Compound & Space group & System & Functional & Result \\
\hline
ordered Fe$_3$Al$_{2.5}$Ga$_{1.5}$ & Pm, monoclinic & - & PBEsol & formation enthalpy -0.20 eV atom⁻¹ \\
Ba$_3$HfTiMnO$_9$ & P3m1, trigonal & - & MACE-MPA-0 (machine-learned potential) & average volume per atom 13.5 Å3/atom \\
RbBrCl$_2$ & R$\bar{3}$m, rhombohedral & (0001) in-plane biaxial strain of -2% & rSCAN & hole effective mass (harmonic mean over directions) 2.141 m₀ \\
CH$_6$F$_6$N$_3$As & R$\bar{3}$m, rhombohedral & in the CH$_6$F$_6$N$_3$P lattice & HSE06+D3 & calculated bandgap 5.16 eV \\
YSiO & R$\bar{3}$m, rhombohedral & - & PBEsol & formation enthalpy -2.27 eV atom⁻¹ \\
Sc$_2$Fe$_7$ & C2/m, monoclinic & - & PET-OMat-S (machine-learned potential) & lowest zone-center optical phonon frequency (negative if imaginary) 120.2 1/cm \\
Cr3Co & Pm-3n & on the lattice of Cr3Pd & r2SCAN+SOC & calculated bandgap 0.00 eV \\
SrPtGa$_2$Si & I4mm, tetragonal & pressure: 5 GPa & r²SCAN & D(E) averaged from about 0.2 eV below to about 0.2 eV above E$_F$ 0.360 states/eV per atom \\